[hybrid DFT (HSE06)] V_O + 2 H near the a-HfO2/a-InGaZn4O7 interface, at a depth of 0.9 Å in amorphous InGaZn4O7 from interface 2 (remark: one site in one model; a nearby site is lower; a lower state of another sort isn't counted; a lower structure may be missing; includes a wider rearrangement of the stack; not checked against measurements): binding energy (positive if bound) relative to 2 free H atoms (charge +2 before and after) = 7.93 eV
[HISS] V_O + 2 H near the a-SiO2/a-InGaZnO4 interface, at a depth of 1.6 Å in amorphous SiO2 from interface 1 (remark: one site in one model; includes a wider rearrangement of the stack; not checked against measurements): binding energy (positive if bound) relative to 2 free H atoms (charge 0 before and after) = 5.21 eV
[hybrid DFT (HSE06)] an O vacancy with added 2 H near the interface of amorphous Al2O3 on amorphous InGaZnO4, 1.5 Å into the amorphous InGaZnO4 from interface 1 (remark: one site in one model; a nearby site is lower; a lower state of another sort isn't counted; a lower structure may be missing; the passivant doesn't stay bonded at the defect; includes a wider rearrangement of the stack; not checked against measurements): binding energy (positive if bound) relative to 2 free H atoms (Fermi level at the VBM of amorphous InGaZnO4) = 10.81 eV, binding energy (positive if bound) relative to 2 free H atoms (Fermi level at mid-gap of amorphous InGaZnO4) = 8.18 eV
[hybrid DFT (HSE06)] missing gallium atom with 2 added H near the interface of amorphous Al2O3 on amorphous InGa3Zn2O8, at a depth of 2.2 Å in amorphous InGa3Zn2O8 from interface 1 (remark: one site in one model; the defect moves or rebonds away from this site; not checked against measurements): binding energy (positive if bound) relative to 2 free H atoms (Fermi level at the CBM of amorphous InGa3Zn2O8) = 6.59 eV
[DFT (r2SCAN)] O vacancy with 2 added H atoms near the amorphous Al2O3/bixbyite In2O3(001) interface, at a depth of 0.1 Å in amorphous Al2O3 from interface 1 (remark: one site in one model; a nearby site is lower; a lower state of another sort isn't counted; a lower structure may be missing; the passivant doesn't stay bonded at the defect; its depth differs with its charge; not checked against measurements): binding energy (positive if bound) relative to 2 free H atoms (charge +2 before and after) = 5.36 eV
[HISS] an O vacancy with added 2 H near the interface of amorphous Al2O3 on amorphous SiO2, 2.1 Å into the amorphous Al2O3 from interface 1 (remark: one site in one model; not checked against measurements): binding energy (positive if bound) relative to 2 free H atoms (charge +1 before and after) = 4.01 eV, binding energy (positive if bound) relative to 2 free H atoms (charge 0 before and after) = 5.92 eV, binding energy (positive if bound) relative to 2 free H atoms (Fermi level at the CBM of amorphous Al2O3) = 5.92 eV
[hybrid DFT (HSE06)] V_O + 2 H near the a-HfO2/a-SiO2 interface, at a depth of 0.3 Å in amorphous HfO2 from interface 1 (remark: one site in one model; a lower structure may be missing; the passivant doesn't stay bonded at the defect; a nearby site is lower; a lower state of another sort isn't counted; an unsure charge correction; not checked against measurements): binding energy (positive if bound) relative to 2 free H atoms (Fermi level at the VBM of amorphous HfO2) = 9.17 eV
[hybrid DFT (HSE06)] V_O + 2 H near the a-HfO2/a-In2O3 interface, at a depth of 2.4 Å in amorphous In2O3 from interface 1 (remark: one site in one model; a lower structure may be missing; the passivant doesn't stay bonded at the defect; a nearby site is lower; a lower state of another sort isn't counted; not checked against measurements): binding energy (positive if bound) relative to 2 free H atoms (Fermi level at the VBM of amorphous In2O3) = 9.55 eV, binding energy (positive if bound) relative to 2 free H atoms (Fermi level at mid-gap of amorphous In2O3) = 7.51 eV, binding energy (positive if bound) relative to 2 free H atoms (Fermi level at the CBM of amorphous In2O3) = 5.47 eV
[DFT (r2SCAN)] V_O + 2 H near the a-Al2O3/a-InGaZn4O7 interface, at a depth of 0.4 Å in amorphous Al2O3 from interface 2 (remark: one site in one model; includes a wider rearrangement of the stack; not checked against measurements): binding energy (positive if bound) relative to 2 free H atoms (charge 0 before and after) = 4.87 eV
[hybrid DFT (HSE06)] V_In + 2 H near the a-HfO2/a-In3GaZn2O8 interface, at a depth of 3.2 Å in amorphous In3GaZn2O8 from interface 1 (remark: one site in one model; includes a wider rearrangement of the stack; the passivant doesn't stay bonded at the defect; not checked against measurements): binding energy (positive if bound) relative to 2 free H atoms (charge +1 before and after) = 8.51 eV
[hybrid DFT (HSE06)] an O vacancy with added 2 H near the interface of amorphous HfO2 on amorphous InGaZnO4, 5.7 Å into the amorphous HfO2 from interface 1 (remark: one site in one model; a lower structure may be missing; the passivant doesn't stay bonded at the defect; includes a wider rearrangement of the stack; not checked against measurements): binding energy (positive if bound) relative to 2 free H atoms (Fermi level at the VBM of amorphous InGaZnO4) = 11.34 eV, binding energy (positive if bound) relative to 2 free H atoms (Fermi level at mid-gap of amorphous InGaZnO4) = 8.71 eV, binding energy (positive if bound) relative to 2 free H atoms (Fermi level at the CBM of amorphous InGaZnO4) = 6.09 eV